| crystal | symmetry | case | functional | remark | lowest stable charge state [e] |
|---|---|---|---|---|---|
| zinc-blende GaP | F-43m | Ir on Ga's site | r²SCAN with HSE06 band edges | - | -2 |
| MgZn$_3$Se$_4$ | P$\bar{4}$3m | Se-site Sb ($\mathrm{Sb_{Se}}$), alloy with ordered site occupancies | r²SCAN with HSE06 band edges | a further charge may be stable; this method missed its lab check | -1 |
| Ge$_4$SeS$_3$ | P$\bar{1}$ | Mg at an interstitial site ($\mathrm{Mg_{i}}$), alloy with ordered site occupancies | hybrid DFT (HSE06) | a further charge may be stable; a lower state may be missing; the guest may have taken a host atom's site; this method missed its lab check | 0.00 |
| rhombohedral YOF | R$\bar{3}$m | Y-site Er ($\mathrm{Er_{Y}}$) | DD-RSH-CAM | the carriers may be the host's own; a charge may not be stable; a further charge may be stable | -2 |
| Al7BN8 | Cm | interstitial Si, an ordered alloy | DD-RSH-CAM | a lower state may be missing; a charge may not be stable; the carriers may be the host's own; this method missed its lab check | -3 |
| rhombohedral LaAlO$_3$ | R$\bar{3}$c | Au at an interstitial site ($\mathrm{Au_{i}}$) | DD-RSH-CAM | a further charge may be stable; a lower state may be missing; the guest may have taken a host atom's site; this method missed its lab check | -1 |
| A-La$_2$O$_3$ | - | La-site Au ($\mathrm{Au_{La}}$) | DD-RSH-CAM | a further charge may be stable | -4 |
| InAl3P4 | P-43m | Cr on In's site, an ordered alloy | hybrid DFT (HSE06) | a charge may not be stable; this method missed its lab check | -2 |
| zircon (ZrSiO$_4$) | - | Cl at an interstitial site ($\mathrm{Cl_{i}}$) | hybrid DFT (HSE06) | a lower state may be missing; the carriers may be the host's own; a charge may not be stable; a further charge may be stable; this method missed its lab check | -2 |
| zinc-blende AlP | - | Al-site Pd ($\mathrm{Pd_{Al}}$) | hybrid DFT (HSE06) | a charge may not be stable | -2 |
| luzonite Ga$_3$AlAs$_4$ | P$\bar{4}$3m | As-site F ($\mathrm{F_{As}}$), alloy with ordered site occupancies | r²SCAN with HSE06 band edges | a charge may not be stable | -2 |
| Si$_2$CN$_4$ | Aea2 | Si-site Bi ($\mathrm{Bi_{Si}}$) | r²SCAN with HSE06 band edges | a charge may not be stable; a further charge may be stable; the carriers may be the host's own; this method missed its lab check | -3 |